When hydroxylated α-Al2O3(0001) (15.3 bridging OH per nm²) with adsorbed HfBr4 (coverage 0.73 per nm², intact) is calculated with rev-vdW-DF2//r2SCAN+rVV10 (remark: not checked against measurements), the ΔE_ads (negative means binding) is -2.42 eV.
When perovskite-type SrZrO3 ((001) film at +3% biaxial strain, space group Pnma, pseudocubic axes a ≤ b) is calculated with LDA (remark: not checked against measurements), the lattice constant a is 4.177 Å, the b-axis lattice constant is 4.177 Å, the cell length c is 3.977 Å, the cell volume divided by the number of formula units is 69.39 Å3 and the mean bridging-anion bond angle between neighbouring octahedra is 155.3 degrees.
We ran PBEsol ΔSCF on r2SCAN geometries on an added Cl atom (bonded to 1 Ti at 2.43 Å and 1 Hf at 2.64 Å with an angle of 119°; 2.3 Å into the amorphous HfO2 from the electrode's outer plane) at interstitial Cl (2.3 Å into the amorphous HfO2 from the electrode's outer plane) in a stack of amorphous HfO2 layer between (001)-oriented TiN electrodes with an additional 5.2 oxygen atoms per square nanometre (remark: atoms' shifts narrowly missed their lab check; one small model of the interface; the stack has a lower, rebuilt form; includes a wider rearrangement of the stack; the oxide's binding energies are probably too high) and found that its Cl 2p3/2 core-electron binding energy (CEBE) from the Fermi level, with one-line calibration to experiment is 198.22 eV.
When the gas-phase dissociative electron attachment e⁻ + SiMe3I → SiMe3⁻ + I is calculated with ωB97M-V//ωB97X-D3(BJ) (remark: not checked against measurements), the thermodynamic threshold energy at 0 K is 2.62 eV.
When the aqueous cleavage of the Si-N bond of Si(NH2)3-NHCH3 (a cluster model of SiCN) by water (helped by H3PO4) (3 further explicit waters, etchant at 1 mol/L, associative path) is calculated with LC-ωPBE-D3(BJ)/SMD//B3LYP-D4 (remark: this method missed its lab check), the free energy of the pre-reaction complex with respect to the isolated reactants at 25 °C is -35.6 kJ mol⁻¹, the G(TS1) − G(separated reactants) for Si–O formation at 25 °C is -7.8 kJ mol⁻¹, the relative Gibbs energy of intermediate 1 (adduct, 25 °C, separated reactants = 0) is -39.4 kJ mol⁻¹, the G_rel of the 2nd TS (2 H transfers, T = 25 °C, zero at isolated reactants) is -38.8 kJ mol⁻¹, the Gibbs free energy change from the separated reactants to the second intermediate, an adduct, at 25 °C is -93.3 kJ mol⁻¹ and the TS3 free energy vs. free reactants (Si-N bond rupture, 25 °C) is -45.4 kJ mol⁻¹.
When Ag(i) diffusion in HZO (HfZrO4) (Pc) (an ordered alloy, path: the lowest for long-range travel along one line, charge +2) is calculated with PBEsol (remark: a rival form or path lies close; the supercell may bias an open shell's anisotropy; not checked against measurements), the lowest principal value of the migration dipole tensor, P_saddle − ⟨P_ground⟩ with the ground state averaged over its orientations (positive when it dilates the lattice) is -5.4 eV, the intermediate principal value of the saddle-point elastic dipole tensor relative to the orientation-averaged ground state (positive = expansive) is 2.6 eV and the highest principal value of the activation elastic dipole tensor (saddle point minus orientation-averaged ground state, positive for expansion) is 15.0 eV.
When FeSi-type rhenium monosilicide (r2SCAN structure) is calculated with HSE06, the product of bulk resistivity and electron mean free path, ρ₀λ, for constant mean free path is 14.8 ×10⁻¹⁶ Ω m².
We ran r2SCAN on interstitial F in NiSi2 (Fm-3m) (remark: not checked against measurements; the real crystal may never be dilute in its defects) and found that its defect formation energy relative to the lowest-energy F site at the Ni-rich limit where a native defect becomes spontaneous is 0.94 eV, its defect formation energy relative to the lowest-energy F site at the Si-rich limit where a native defect becomes spontaneous is 0.84 eV and its E_f − E_f,min for F sites at mid-range chemical potentials is 0.57 eV.
We ran PBEsol on Hf0.5Zr0.5O2:Y (Pca2₁, 18.8% cation-site substitution, 4.69% of O sites vacant for charge balance) (stress-free, one quasi-random Hf13Zr13Y6O61 cell, single domain, axis 1 the long one and 3 along the polarization as counted from fluorite) (remark: not checked against measurements; the polar phase is strongly distorted; a more distorted form of the stress-free polar phase is lower) and found that its C11 is 330 GPa, its C22 is 367 GPa, its C33 is 355 GPa, its C23 is 124 GPa, its C13 is 105 GPa and its C12 is 133 GPa.
We ran r2SCAN+rVV10 on a wurtzite GaN(0001) capacitor with Re(0001) electrodes under short-circuit boundary conditions (8 cation planes thick, hcp Re strained to fit the film, abrupt single-domain model, planes counted from the interface that the polarization points away from) (remark: not checked against measurements) and found that its cation ⟨q_Bader⟩ in cation layer 7 is 1.61 e and its cation ⟨q_Bader⟩ in cation layer 8 is 1.25 e.
We ran r2SCAN+rVV10 on the etch step (*N)3Si(NH2) + HF(g) + H2O(g) → (*N)3SiF + H2O(g) + NH3(g) (HF replacing NH2, with H2O as the proton's relay) on amorphous Si3N4 functionalized with NH2 (4.3/nm²) and NH (4.3/nm²) (at the Si that starts bonded to N at 1.72, N at 1.75, N at 1.77 and N at 1.77 Å, whose 1.72 Å bond breaks, 1.16 nm² cell) (remark: this method missed its lab check on barriers; a barrierless path may exist; a higher saddle may lie on the way; its edge-sharing tetrahedra may be unusually reactive; one patch of a glass that a learned potential made; one site of one small amorphous model; the saddle covers only a later part of the step; the surface is metastable, as it has a lower form) and found that its E_a (from the adsorbed state) is 0.95 eV, its E(TS) − E(separated reactants) is -0.74 eV and its largest forward energy span between any two states of the reaction profile, including desorption is 0.99 eV.
We ran ωB97M-V/SMD//B3LYP-D4 on the reaction S(O)2(OH)(OOH) + SiH2(SiH3)2 → H2SO4 + SiH(OH)(SiH3)2 in aqueous solution (undissociated molecules at 1 mol/L in pure water, no explicit solvent) (remark: checked against only a few measurements) and found that its free-energy change ΔG from reactants to products at 25 °C is -421.0 kJ mol⁻¹ and its ΔE_rxn (electronic) is -427.2 kJ mol⁻¹.